Calculated properties

Q: What does DFT (r2SCAN) give for Cr5 Fe1 Nb6 (space group Immm, orthorhombic)?
A: The DOS at the Fermi level is 0.73 per eV per atom.

Task: estimate the r2SCAN+rVV10 result for Cs2Gd2TeS3 (space group P3m1).
Answer: nearest-neighbour bond length d(Gd–S) 2.80 Å, nearest-neighbour bond length d(Gd–Te) 3.07 Å and nearest-neighbour bond length d(Cs–S) 3.48 Å